Computed values

When S_Se^{×} (site 4 of 7) in ordered Sn0.5Ge0.5S0.25Se1.75 [P3m1] (36-atom supercell, referenced to the pure elements) is calculated with HSE06+D3(BJ) (remark: doubtful: it includes the strain energy of another functional's geometry), the ΔEf is -0.23 eV.
When Ti_Te^{×} (next to 1 Mo and 2 W) in W2TiMoTe8 [Pmm2] (24-atom supercell, referenced to the pure elements) is calculated with rev-vdW-DF2 (remark: doubtful: it includes the strain energy of another functional's geometry), the ΔEf is 2.01 eV.
When V_Pt^{×} (4-fold site) in La2MnPt3As4 [P-4m2] (30-atom supercell, referenced to the pure elements) is calculated with HSE06 hybrid DFT (remark: not the ground state; doubtful: it includes the strain energy of another functional's geometry), the ΔEf is 1.55 eV.
When a neutral Al vacancy in Zr3Ir2RhAl3 [P31m] (27-atom cell, from the pure elements) is calculated with DFT (PBEsol), the ΔEf is 2.83 eV.
We ran DFT (PBEsol) on V_Ni^{×} (5-fold site) in Ca2Ni3GaGe4 [P-4m2] (30-atom supercell, referenced to the pure elements) and found that its ΔEf is 1.14 eV.
We ran MS0 on V_Ca^{×} in Ca2Pt4Zn3Ga [P-4m2] (30-atom supercell, referenced to the pure elements) (remark: doubtful: it includes the strain energy of another functional's geometry) and found that its ΔEf is 3.89 eV.
When V_Mo^{×} in ordered W0.5Mo0.5GeSi [P4/mmm] (24-atom supercell, referenced to the pure elements) is calculated with HSE06 hybrid DFT (remark: doubtful: it includes the strain energy of another functional's geometry), the ΔEf is 3.35 eV.
We ran DFT (PBEsol) on C_N^{×} in Nb2CN [Cmc2_1] (32-atom supercell, referenced to the pure elements) and found that its ΔEf is 2.39 eV.
When V_Pb^{×} (site 2 of 2) in ordered PbHf0.5Ti0.5O3 [Cm] (30-atom supercell, referenced to the pure elements) is calculated with SevenNet-l3i5 (machine-learned potential), the ΔEf is 3.62 eV.
When Li_Zn^{×} (3-fold site) in LiZnBO3 [P-1] (48-atom supercell, referenced to the pure elements) is calculated with HSE06 hybrid DFT (remark: doubtful: it includes the strain energy of another functional's geometry), the ΔEf is 1.66 eV.
When a neutral Al interstitial in Ga3Al3P4As2 [Pm] (24-atom cell, from the pure elements) is calculated with MS1 (remark: doubtful: it includes the strain energy of another functional's geometry), the ΔEf is 3.21 eV.
When Sb_In^{×} (site 4 of 6) in ordered In0.75Al0.25P0.875Sb0.125 [R3m] (48-atom supercell, referenced to the pure elements) is calculated with PET-OMat-S+D3(BJ) (machine-learned potential), the ΔEf is 1.08 eV.
We ran HSE06 hybrid DFT on V_Ni^{×} in IrRhNiAl3 [P3m1] (36-atom supercell, referenced to the pure elements) (remark: doubtful: it includes the strain energy of another functional's geometry) and found that its ΔEf is 0.56 eV.
When Sb_Ag^{×} in BaPdAgSb2 [P4/nmm] (30-atom supercell, referenced to the pure elements) is calculated with DFT (PBEsol), the ΔEf is 0.93 eV.
We ran OFR2 on V_Ni^{×} (next to 6 Ga and 4 Ni) in ScNi5Ga7 [C2] (26-atom supercell, referenced to the pure elements) (remark: doubtful: it includes the strain energy of another functional's geometry) and found that its ΔEf is 1.47 eV.
We ran DFT-LDA on Rh_i^{×} in CdRhF6 [R-3] (32-atom supercell, referenced to the pure elements) (remark: doubtful: it includes the strain energy of another functional's geometry) and found that its ΔEf is 0.06 eV.
We ran PET-OMat-S (machine-learned potential) on a neutral Ti vacancy (next to 5 C and 1 N) in Ti2NbC2N [I4mm] (30-atom cell, from the pure elements) and found that its ΔEf is 5.66 eV.
When Rb_Fr^{×} in Fr2RbGaF6 [Fm-3m] (30-atom supercell, referenced to the pure elements) is calculated with r2SCAN meta-GGA, the ΔEf is 0.09 eV.
When As_Zr^{×} in ordered Hf0.5Zr0.5TiAs [I4mm] (30-atom supercell, referenced to the pure elements) is calculated with r²SCAN+SOC (remark: doubtful: it includes the strain energy of another functional's geometry), the ΔEf is 3.70 eV.
When V_Ca^{×} in Ca2LaN2 [R-3m] (35-atom supercell, referenced to the pure elements) is calculated with HSE06+D3(BJ) (remark: doubtful: it includes the strain energy of another functional's geometry), the ΔEf is 3.38 eV.
We ran r²SCAN+D3(BJ) on V_O^{×} (next to 2 La and 2 Lu) in La4YLuO9 [Cm] (30-atom supercell, referenced to the pure elements) and found that its ΔEf is 7.00 eV.
When O_i^{×} in chalcopyrite zinc germanium nitride (32-atom supercell, referenced to the pure elements) is calculated with MACE-MPA-0 (machine-learned potential), the ΔEf is 1.77 eV.
When H_i^{×} in LiSrCrF6 [P312] (27-atom supercell, referenced to the pure elements) is calculated with LAK (remark: doubtful: it includes the strain energy of another functional's geometry), the ΔEf is 2.35 eV.
We ran HSE06 hybrid DFT on C_N^{×} in Ti4NbC3N2 [R-3m] (40-atom supercell, referenced to the pure elements) (remark: doubtful: it includes the strain energy of another functional's geometry) and found that its ΔEf is 1.54 eV.
We ran r2SCAN meta-GGA on C_i^{×} in TiV4Cr [C2/m] (24-atom supercell, referenced to the pure elements) and found that its ΔEf is -1.63 eV.
When a neutral Ca vacancy in Ca2Ni3P4 [P-4m2] (36-atom cell, from the pure elements) is calculated with DFT (PBEsol), the ΔEf is 3.81 eV.
We ran PET-OMAD-S (machine-learned potential) on Hf_i^{×} in hcp hafnium [P6_3/mmc] (36-atom supercell, referenced to the pure elements) and found that its ΔEf is 4.26 eV.
We ran DFT (PBEsol) on a neutral Sc-on-Ru antisite in Sc4RuRh2Sn [R-3m] (32-atom cell, from the pure elements) and found that its ΔEf is 2.16 eV.
When V_N^{×} in LaSc2NO2 [P-3m1] (24-atom supercell, referenced to the pure elements) is calculated with r2SCAN meta-GGA, the ΔEf is 4.96 eV.
We ran PET-OMat-S (machine-learned potential) on Si_Cu^{×} (site 4 of 4) in Cu6InSi [Pmm2] (32-atom supercell, referenced to the pure elements) and found that its ΔEf is 0.46 eV.
We ran SCAN+rVV10 on H_i^{×} in YPdAl5 [P4/mmm] (28-atom supercell, referenced to the pure elements) (remark: doubtful: it includes the strain energy of another functional's geometry) and found that its ΔEf is 0.05 eV.
When V_Al^{×} (site 1 of 4) in Ti3Al7 [P-1] (Al-rich case, periodic cell with 30 atoms) is calculated with r2SCAN meta-GGA, the ΔEf is 1.90 eV.